the reaction MoHCp(CO)3(g) + 10 N2O(g) → Mo(s) + 5 CO2(g) + 3 CO(g) + 3 H2(g) + 10 N2(g) was studied in optB88-vdW//rev-vdW-DF2 (remark: this method missed its lab check, putting depositions too far uphill), where its ΔEel for the reaction equals -21.27 eV, its Gibbs free energy change at 200 °C for gaseous reactants and products each at 1 bar equals -29.02 eV, its Gibbs free energy change at 300 °C for gaseous reactants and products each at 1 bar equals -30.41 eV and its Gibbs free energy change at 400 °C for gaseous reactants and products each at 1 bar equals -31.83 eV.

Within RPBE//rev-vdW-DF2, the reaction Ru(Me-amd)2(CO)2(g) + 4 NH3(g) → Ru(s) + 8 HCN(g) + 2 CO(g) + 11 H2(g) (Me-amd: N,N'-dimethylacetamidinate) (remark: this method missed its lab check, putting depositions too far uphill) is found to have a ΔEel for the reaction of 15.80 eV, a Gibbs free energy change at 200 °C for gaseous reactants and products each at 1 bar of 2.49 eV, a Gibbs free energy change at 300 °C for gaseous reactants and products each at 1 bar of 0.33 eV and a Gibbs free energy change at 400 °C for gaseous reactants and products each at 1 bar of -1.86 eV.